Simulation summary

Task: estimate the revPBE+D3(BJ) result for Na2BiSbSe4 (Imma) (remark: doubtful: it includes the strain energy of another functional's geometry).
Answer: energy of mixing from NaBiSe2 and NaSbSe2 in the Fd-3m structure 0.955 meV/atom